Simulation summary

r²SCAN+U predicts that orthorhombic CoCd2AgF8 (Cmmm, no. 65) has a plasma frequency of 0.42 eV, a rms Fermi velocity of 1.19 ×10⁵ m/s, a resistivity times mean free path of 374 ×10⁻¹⁶ Ω m², a lowest plasma frequency of 0.07 eV, a highest plasma frequency of 0.71 eV and a resistivity times mean free path along best axis of 131 ×10⁻¹⁶ Ω m².

r²SCAN predicts that LaAu9Bi2 (R-3m) has a plasma frequency of 3.09 eV, a rms Fermi velocity of 4.59 ×10⁵ m/s, a resistivity times mean free path of 25.3 ×10⁻¹⁶ Ω m², a lowest plasma frequency of 2.77 eV, a highest plasma frequency of 3.24 eV and a resistivity times mean free path along best axis of 23.4 ×10⁻¹⁶ Ω m².